Simulation summary

1. hexagonal Pd2Si [P-62m, #189], vacancy-mediated migration of Cd, substitutional on the Pd site, paired with a Pd vacancy, chemical potentials limited by the elemental phases or spontaneous vacancy formation, competing compounds neglected: RPBE on r2SCAN geometries (remark: the same calculation in r2SCAN missed its lab check; diffusion in real samples may be far faster) activation energy of diffusion with equilibrium vacancies (Pd-rich) 2.46 eV, activation energy of diffusion with equilibrium vacancies (Si-rich) 1.46 eV